First-principles data

crystal  symmetry  system  method  remark  result
TaPt12Al3  P4/mmm  neutral Al vacancy (site 2 of 2), 32-atom cell  TM  -  density of states within about 0.4 eV of the Fermi level 0.559 states/eV per atom
Mn4ZnGaC2  P-6m2  V_C^{0} defect, 32-atom cell  GGA-PBEsol  -  density of states within about 0.4 eV of the Fermi level 0.787 states/eV per atom; spin polarisation near the Fermi level 5.33 %; net spin moment of the cell 27.83 μB; largest spin moment on one atom 1.927 μB
TaNb4Cu4Si4  I4/m  V_Si^{0} defect, 26-atom cell  r2SCAN meta-GGA  -  density of states within about 0.4 eV of the Fermi level 0.417 states/eV per atom
Ti3Rh2In3  P-62m  V_In^{0} defect, 24-atom cell  r2SCAN meta-GGA  -  density of states within about 0.4 eV of the Fermi level 0.681 states/eV per atom
Sr2CoCuP2  P-6m2  -  GGA-PBEsol  -  density of states within about 0.4 eV of the Fermi level 0.592 states/eV per atom; spin polarisation near the Fermi level -22.28 %; largest spin moment on one atom 0.679 μB
Sc4ZrCu5  P4/mmm  neutral Zr vacancy, 40-atom cell  r2SCAN meta-GGA  -  density of states within about 0.4 eV of the Fermi level 0.789 states/eV per atom
Pd15CuIn4  P4/mmm  -  OFR2  -  density of states within about 0.4 eV of the Fermi level 0.804 states/eV per atom
δ3-molybdenum mononitride  -  Ag_Mo defect (site 1 of 2), 1 in 16  OFR2  -  density of states within about 0.4 eV of the Fermi level 0.426 states/eV per atom
YbRh2  Fd-3m  neutral Yb vacancy, 24-atom cell  r2SCAN meta-GGA  4f moments left out  density of states within about 0.4 eV of the Fermi level 1.020 states/eV per atom; spin polarisation near the Fermi level -14.03 %; largest spin moment on one atom 0.212 μB
Ta2Co3Si  P63/mmc  -  r²SCAN+SOC  -  density of states within about 0.4 eV of the Fermi level 0.926 states/eV per atom
MgFe6P4  P-6m2  As_P defect (6-fold site), 1 in 12  vdW-DF-C09  -  density of states within about 0.4 eV of the Fermi level 1.065 states/eV per atom
Ti5In2Bi  I4/mmm  Tl_In defect, 1 in 8  GGA-PBEsol  -  density of states within about 0.4 eV of the Fermi level 0.987 states/eV per atom
Ni2AuSn4  R-3m  As_Au defect, 1 in 4  r²SCAN+SOC  -  density of states within about 0.4 eV of the Fermi level 0.366 states/eV per atom
NbPtSi  Pnma  -  BEEF-vdW  -  density of states within about 0.4 eV of the Fermi level 0.570 states/eV per atom
Ta3NbC4  R-3m  Ti_Ta defect (site 3 of 3), 5.56% Ti  GGA-PBEsol  -  density of states within about 0.4 eV of the Fermi level 0.326 states/eV per atom
Ba2IrGaN  P4/mmm  -  optB88-vdW  -  density of states within about 0.4 eV of the Fermi level 0.608 states/eV per atom
Sn6GeSi3  R3m  Sn_Si^{0} defect (next to 1 Ge and 3 Si), 30-atom cell  r2SCAN meta-GGA  doubtful  density of states within about 0.4 eV of the Fermi level 0.110 states/eV per atom
Sr2IrRh4Sb3  P-4m2  -  HSE06 hybrid DFT  -  density of states within about 0.4 eV of the Fermi level 0.503 states/eV per atom
Zr6Al2P  P31m  -  DFT-LDA  -  density of states within about 0.4 eV of the Fermi level 1.043 states/eV per atom
ScNi7  P-6m2  -  GGA-PBEsol  -  density of states within about 0.4 eV of the Fermi level 1.335 states/eV per atom; spin polarisation near the Fermi level -39.50 %; largest spin moment on one atom 0.455 μB
Ca3InO  Pm-3m  -  DFT-LDA  -  density of states within about 0.4 eV of the Fermi level 0.562 states/eV per atom
AgCu4Zn8  C2/m  -  BEEF-vdW  -  density of states within about 0.4 eV of the Fermi level 0.207 states/eV per atom
Ru3RhPt2  P3m1  Pt_Ru^{0} defect (next to 3 Rh and 9 Ru), 54-atom cell  r2SCAN meta-GGA  -  density of states within about 0.4 eV of the Fermi level 1.042 states/eV per atom
RbO8  C2/m  -  r²SCAN-L  doubtful: the average over energy may be far from the value at the Fermi level itself, and can even change the other way  density of states within about 0.4 eV of the Fermi level 0.429 states/eV per atom
YPd2Bi  P4/mmm  -  MS0  -  density of states within about 0.4 eV of the Fermi level 0.497 states/eV per atom
Ca2MnAlO5  Cm  Si_Al defect, 1 in 4  r²SCAN+rVV10  -  density of states within about 0.4 eV of the Fermi level 0.034 states/eV per atom; spin polarisation near the Fermi level 99.82 %; net spin moment of the cell 17 μB; largest spin moment on one atom 3.608 μB
CoNi2Sn4  R-3m  Al substituting for Ni, 25% Al  mTASK  -  density of states within about 0.4 eV of the Fermi level 0.473 states/eV per atom
SrMgCu2Ga2  C2/m  Ca substituting for Mg, 1 in 4  r2SCAN meta-GGA  -  density of states within about 0.4 eV of the Fermi level 0.406 states/eV per atom
Y4AsP2Se  P2/m  S substituting for Se, 1 in 4  HISS  -  density of states within about 0.4 eV of the Fermi level 0.193 states/eV per atom
Rh3Sn  I4/mmm  -  r²SCAN-L  -  density of states within about 0.4 eV of the Fermi level 1.087 states/eV per atom
Hf4Co7Ge3Si3  R3m  -  r2SCAN meta-GGA  -  density of states within about 0.4 eV of the Fermi level 0.470 states/eV per atom
HfZr4Zn5  P4/mmm  -  GGA-PBEsol  -  density of states within about 0.4 eV of the Fermi level 0.497 states/eV per atom